Calculated properties

compound, symmetry, case, method, workfunction [eV], measured
MgPdSn(112) surface, #62, -, r2SCAN, 4.24, -
PdPtSi(10-11) surface, #189, -, r2SCAN, 4.84, -
Hf3GeN, Cmcm, (130) surface, r2SCAN, 3.90, -
SmNiBC, P4/nmm, "(110) surface, no spin", r2SCAN, 3.41, -
BiIn3Te2(01-12) surface, #164, -, r2SCAN+rVV10, 4.29, -
LuYCo4(112) surface, #71, -, r2SCAN, 3.82, -
V2Ir2Ge7Si2(010) surface, #44, -, r2SCAN, 4.56, -
Y2BC2, I4/mmm, (103) surface, PBEsol, 3.46, -
YSi2(11-20) surface, #191, -, r2SCAN, 3.79, YSi2 (phase not stated): work function = 3.26 eV
Sc4Zr5(10-11) surface, #166, -, r2SCAN, 3.58, -
ordered Ba0.5Ca0.5N2(110) surface, #12, -, LDA, 2.33, -
ScIrAl(011) surface, #63, -, r2SCAN, 3.93, -